Computed values

Task: estimate the r²SCAN result for lead germanate (Pb5Ge3O11) [P-6].
Answer: E(VB) − E(VB−1) 0.52 eV